First-principles data

H-passivated Si(100)-2×1 surface (one H per dimer atom) relative to amorphous SiO2 with 4.1 OH groups per nm², initial uptake of GeCl4 with no inhibitor, precursor at 10 Pa
functional: transition-state theory on HSE06-D3(BJ)//r²SCAN+rVV10 (no better than guessing on published processes)
remark: r2SCAN+rVV10 missed its lab check on sticking probabilities; first steps on ideal surfaces, not a film's selectivity; one patch of a glass that a learned potential made; the reference surface relaxed to a lower form; the slab has a lower form; this approach missed its lab check on selectivity; uptake on SiO2 may be too high
log10 of the ratio of the uptake rate on H-terminated Si to that on SiO2 at 400 °C: -4.0
log10 of the ratio of the uptake rate on H-terminated Si to that on SiO2 at 500 °C: -3.2
log10 of the ratio of the uptake rate on H-terminated Si to that on SiO2 at 600 °C: -2.6